Computed values

Calculations on a sheet of Cu2WS4 with PBEsol yield a lattice constant a of 5.369 Å, a mean distance to the nearest neighbour of 2.250 Å and a height between the outermost atoms of 2.578 Å. Calculations on Ni3Y2LuSb3 (P3m1) (uniaxial strain ε = +2% along [11-20]) with PBE yield a lattice constant a of 4.485 Å, a lattice constant c of 10.90 Å, a density of 7.724 g/cm³, a mean distance to the nearest neighbour of 2.708 Å, a shortest distance from Sb to its first shell of neighbours of 2.663 Å and a longest distance from Sb to its first shell of neighbours of 2.783 Å. With PBEsol, we obtain for ordered Hf0.5Zr0.5O2 (P21) a lattice constant a of 5.110 Å, a lattice constant b of 5.195 Å, a lattice constant c of 5.273 Å, a density of 8.030 g/cm³, a mean distance to the nearest neighbour of 2.079 Å and a β of the conventional cell of 99.61 °. With PBE+D3(BJ), we obtain for CdGeS2 (I4/mcm) (uniaxial strain ε = +1.5% along [001]) a lattice constant a of 8.254 Å, a lattice constant c of 5.923 Å, a density of 4.101 g/cm³, a mean distance to the nearest neighbour of 2.457 Å, a shortest distance from Cd to its first shell of neighbours of 2.961 Å and a longest distance from Cd to its first shell of neighbours of 2.961 Å. Calculations on V2Ta2Sr5O15 (P-3m1) with PBE+U yield a lattice constant a of 5.594 Å and a lattice constant c of 11.50 Å. With PBEsol, we obtain for ordered InP0.25As0.5Sb0.25 (Pmm2) (-2.4% equibiaxial strain in (001)) a lattice constant a of 4.237 Å, a lattice constant b of 8.508 Å, a lattice constant c of 6.288 Å, a density of 5.582 g/cm³, a mean distance to the nearest neighbour of 2.599 Å and a shortest distance from In to its first shell of neighbours of 2.537 Å. With PBE, we obtain for ordered Mg0.25Zn0.75O (P3m1) (-2.25% equibiaxial strain in (10-10)) a lattice constant a of 3.333 Å, a lattice constant c of 20.57 Å, a density of 4.889 g/cm³, a mean distance to the nearest neighbour of 1.985 Å, a shortest distance from O to its first shell of neighbours of 1.972 Å and a longest distance from O to its first shell of neighbours of 2.005 Å. Calculations on ZrCdCSe (P3m1) (uniaxial strain ε = -1% along [0001]) with PBE yield a lattice constant a of 4.030 Å, a lattice constant c of 6.525 Å, a density of 5.331 g/cm³, a mean distance to the nearest neighbour of 2.229 Å, a shortest distance from Cd to its first shell of neighbours of 2.349 Å and a longest distance from Cd to its first shell of neighbours of 2.349 Å. Calculations on ordered PbZr0.5Ti0.5O3 (Fm-3m) with r2SCAN yield a lattice constant a of 8.093 Å, a density of 8.139 g/cm³ and a mean distance to the nearest neighbour of 2.154 Å. Calculations on SnZnO2 (P4mm) (at p = 4 GPa) with PBE+D3(BJ) yield a lattice constant a of 3.834 Å, a lattice constant c of 4.020 Å, a density of 6.074 g/cm³, a mean distance to the nearest neighbour of 2.058 Å, a shortest distance from O to its first shell of neighbours of 2.008 Å and a longest distance from O to its first shell of neighbours of 2.209 Å. With PBE+U, we obtain for Fe2BaB2O7 (Cmcm) a lattice constant a of 12.16 Å, a lattice constant b of 8.740 Å and a lattice constant c of 5.926 Å. With PBE, we obtain for MoLiP2O8 (P21/c) (uniaxial strain ε = -3% along [100]) a lattice constant a of 4.920 Å, a lattice constant b of 8.473 Å, a lattice constant c of 8.083 Å, a density of 3.299 g/cm³, a mean distance to the nearest neighbour of 1.590 Å and a shortest distance from O to its first shell of neighbours of 1.480 Å.